First-principles data

Formula	Symmetry	Functional	CIE L*	Redness (a*)	b* value	Colour coordinate C* (CIELAB)
Sr3Zn2In3	Cmcm	r²SCAN	80	-1	6	6
Zr2AlN (zirconium aluminum nitride)	P6_3/mmc	r²SCAN	77	-4	-4	5
Mg2HfTi	R3m	r²SCAN	89	-5	5	7
Ni2PtSb (nickel platinum antimonide)	P4/mmm	r²SCAN	82	0.00	8	8
Sc-Mg-Ru compound Sc3Mg2Ru	P4/mmm	r²SCAN	77	2	1	2
Pd7P3 (palladium phosphide)	R-3	r²SCAN	76	1	9	9
Mg-Pd-Ga compound Mg5Pd6Ga	Immm	r²SCAN	82	3	13	13
Li-Ac-Pt-In compound LiAcPt2In	I-4m2	r²SCAN	74	9	10	14
La-Y-Mg compound La3YMg4	P4/mmm	r²SCAN	80	6	0.00	6
Ti4GaC2P	P-6m2	r²SCAN	75	0.00	1	1
Y4AlN3 (yttrium aluminum nitride)	P6_3/mmc	r²SCAN	61	4	2	5
Ta-V-Rh compound TaVRh	P4mm	r²SCAN	81	3	3	4
Ca5Pd2Sb	I4/mcm	r²SCAN	68	3	2	3
Pd4Au5Zn	P4/mmm	r²SCAN	82	2	5	5
Mg-Ni-Sn compound Mg3Ni8Sn	R3m	r²SCAN	84	-3	12	13
V-Ru-Ga compound V5RuGa2	P-4m2	r²SCAN	82	0.00	0.00	0.00